First-principles data

## cubic BAs in F-43m, +1.6% uniaxial strain along [110]
r²SCAN results
D$_{calc}$: 5.131 g cm⁻³
nearest-neighbor distance averaged over all atoms: 2.073 angstrom
shortest As nearest-neighbour distance: 2.073 angstrom
longest As bond length in the first coordination shell: 2.089 angstrom
strain averaged over the two transverse directions: -0.198 %
lab value: unstrained BAs (F-43m): density = 5.22 g/cm³

## YGa3 in Pm-3m
r²SCAN results
D$_{calc}$: 6.472 g cm⁻³
nearest-neighbor distance averaged over all atoms: 3.001 angstrom
a-axis lattice constant: 4.245 angstrom
average Ga-site bond length (12 nearest neighbors): 3.001 angstrom

## BiZnCsF$_6$ in No. 149
r²SCAN results
D$_{calc}$: 4.593 g cm⁻³
nearest-neighbor distance averaged over all atoms: 2.180 angstrom
a-axis lattice constant: 5.852 angstrom
average Zn-site bond length (6 nearest neighbors): 2.045 angstrom

## AuPt$_2$Hf$_3$ in No. 123
r²SCAN results
D$_{calc}$: 16.72 g cm⁻³
nearest-neighbor distance averaged over all atoms: 2.873 angstrom
a-axis lattice constant: 3.376 angstrom
cell parameter along the c axis: 9.783 angstrom
mean first-shell distance ⟨R⟩ for the Hf site: 3.045 angstrom

## Nb$_2$TaS$_6$H$_3$ in No. 8
r2SCAN+D3(BJ) results
D$_{calc}$: 5.191 g cm⁻³
nearest-neighbor distance averaged over all atoms: 2.214 angstrom
a-axis lattice constant: 5.756 angstrom
lattice constant b: 9.969 angstrom
cell parameter along the c axis: 6.555 angstrom
conventional unit-cell parameter β: 107.0 °

## BiAg$_3$ in No. 59
r²SCAN results
D$_{calc}$: 10.71 g cm⁻³
nearest-neighbor distance averaged over all atoms: 2.930 angstrom
a-axis lattice constant: 4.780 angstrom
lattice constant b: 6.042 angstrom
cell parameter along the c axis: 5.719 angstrom
average Bi-site bond length (12 nearest neighbors): 3.135 angstrom

## CdSrBaB$_2$O$_6$ in No. 8
r²SCAN results
D$_{calc}$: 5.266 g cm⁻³
nearest-neighbor distance averaged over all atoms: 1.692 angstrom
a-axis lattice constant: 9.532 angstrom
lattice constant b: 5.293 angstrom
cell parameter along the c axis: 6.482 angstrom
conventional unit-cell parameter β: 118.7 °

## TiZr$_2$NbN$_2$ in No. 38
r²SCAN results
D$_{calc}$: 6.703 g cm⁻³
nearest-neighbor distance averaged over all atoms: 2.151 angstrom
a-axis lattice constant: 3.185 angstrom
lattice constant b: 7.674 angstrom
cell parameter along the c axis: 7.121 angstrom
average Nb-site bond length (3 nearest neighbors): 2.192 angstrom

## TiAg$_4$GeS$_6$ in No. 1
HSE06 results
D$_{calc}$: 4.524 g cm⁻³
nearest-neighbor distance averaged over all atoms: 2.319 angstrom
a-axis lattice constant: 6.797 angstrom
lattice constant b: 6.826 angstrom
cell parameter along the c axis: 6.994 angstrom
mean interatomic distance between germanium and its 4 nearest neighbouring atoms: 2.237 angstrom

## La$_2$CN$_2$O$_2$ in No. 164
r²SCAN results
D$_{calc}$: 4.991 g cm⁻³
nearest-neighbor distance averaged over all atoms: 1.900 angstrom
a-axis lattice constant: 3.999 angstrom
cell parameter along the c axis: 8.404 angstrom
average La-site bond length (7 nearest neighbors): 2.539 angstrom

## Zn$_3$Cu$_2$O$_5$ in No. 160
r²SCAN results
D$_{calc}$: 5.793 g cm⁻³
nearest-neighbor distance averaged over all atoms: 1.944 angstrom
a-axis lattice constant: 3.194 angstrom
cell parameter along the c axis: 39.23 angstrom
average Cu-site bond length (4 nearest neighbors): 1.957 angstrom

## Pt3Rh in Pm-3m
r²SCAN results
D$_{calc}$: 19.18 g cm⁻³
nearest-neighbor distance averaged over all atoms: 2.762 angstrom
a-axis lattice constant: 3.906 angstrom
average Rh-site bond length (12 nearest neighbors): 2.762 angstrom